DFT results

At the PBEsol level, rock salt AlAs shows a DOS within ~0.4 eV of E_F of 0.361 states/eV per atom. At the PBEsol level, a neutral Ge vacancy defect (site 1 of 3) in Sn2Ge3Si7 (P3m1) (supercell of 36 atoms) shows a DOS within ~0.4 eV of E_F of 0.180 states/eV per atom. At the PBEsol level, Zn substituting for In (3-fold site) in In2CTe (R3m) (12.5% Zn) shows a DOS within ~0.4 eV of E_F of 0.182 states/eV per atom. According to GFN1-xTB (tight binding), Cl replacing Se (site 6 of 6) in SnPt3S2Se6 (P3m1) (4.17% Cl substitution) (remark: doubtful: it relaxed to a cell whose proportions differ from the given one's by over 8%) has a DOS within ~0.4 eV of E_F of 0.422 states/eV per atom. According to PBEsol, Ni replacing Co (6-fold site) in Co9S8 (I4/mmm) (1 in every 18 substituted) has a DOS within ~0.4 eV of E_F of 0.435 states/eV per atom. At the PBE level, a substitutional Fe dopant in Cu (Fm-3m) (1 in every 27 substituted) (remark: doubtful) shows a DOS within ~0.4 eV of E_F of 0.410 states/eV per atom. According to PBEsol, NbWMo (P3m1) has a DOS within ~0.4 eV of E_F of 0.510 states/eV per atom. According to revPBE, MgCu2 (Fd-3m) has a DOS within ~0.4 eV of E_F of 0.384 states/eV per atom. According to PBE, Ti4CrWN6 (C2/m) has a DOS within ~0.4 eV of E_F of 0.472 states/eV per atom, a spin polarization P close to the Fermi level of 1.35 % and a max. atomic spin moment m_s of 2.132 Bohr magnetons. According to PBE+D3(BJ), Sb replacing W (site 2 of 2) in NbW2MoSe8 (P3m1) (1 in every 8 substituted) (remark: doubtful) has a DOS within ~0.4 eV of E_F of 0.309 states/eV per atom. At the PBE level, Ge replacing Si in CoSi2 (I4/mmm) (1-in-16 doping, with +1% equibiaxial strain parallel to (001)) shows a DOS within ~0.4 eV of E_F of 0.358 states/eV per atom. According to PBEsol, O substituting for C in HfC (I4/mmm) (under +1% of biaxial strain in the (001) plane, 1 in 16) has a DOS within ~0.4 eV of E_F of 0.169 states/eV per atom. According to LDA, a neutral Ta vacancy defect in ordered Ta0.5Nb0.5Ru3 (C2/m) (supercell of 32 atoms) has a DOS within ~0.4 eV of E_F of 1.099 states/eV per atom. At the rSCAN level, fluorite-type NiSi2 shows a DOS within ~0.4 eV of E_F of 0.273 states/eV per atom. According to r²SCAN+D3(BJ), a neutral Ag vacancy defect (site 2 of 8) in AuAg2 (Cm) (supercell of 36 atoms) (remark: doubtful) has a DOS within ~0.4 eV of E_F of 0.239 states/eV per atom. According to PBEsol, Au substituting for Mg in Mg2Ag5 (Immm) (25% Au) has a DOS within ~0.4 eV of E_F of 0.282 states/eV per atom. At the PBEsol level, a neutral Hf vacancy in AlB2-type HfB2 (P6/mmm) (under +1.6% of biaxial strain in the (0001) plane, 24-atom cell) shows a DOS within ~0.4 eV of E_F of 0.157 states/eV per atom. According to LDA, Ge replacing Si (10-fold site) in CoNiSi4 (R-3m) (1 in every 16 substituted) has a DOS within ~0.4 eV of E_F of 0.223 states/eV per atom. At the PBE level, RuMo3Si8 (Cmmm) shows a DOS within ~0.4 eV of E_F of 0.334 states/eV per atom. According to PBE, a neutral Si vacancy (next to 2 C) in Si3C (P-4m2) (32-atom cell) has a DOS within ~0.4 eV of E_F of 0.210 states/eV per atom. According to r2SCAN, PtCoO2 delafossite has a DOS within ~0.4 eV of E_F of 0.176 states/eV per atom. According to PBE, HfIrSi2 (Pmn2_1) has a DOS within ~0.4 eV of E_F of 0.391 states/eV per atom. According to r2SCAN, vanadium replacing Ti in TiAu2 (I4/mmm) (1 in every 9 substituted) has a DOS within ~0.4 eV of E_F of 0.518 states/eV per atom, a spin polarization P close to the Fermi level of 42.06 %, a net magnetic moment of the simulation cell (spin only) of 5.612 Bohr magnetons and a max. atomic spin moment m_s of 2.143 Bohr magnetons. According to PBE, Ag replacing Zn in ZnSiAs2 (R3m) (1 in every 7 substituted) has a DOS within ~0.4 eV of E_F of 0.230 states/eV per atom.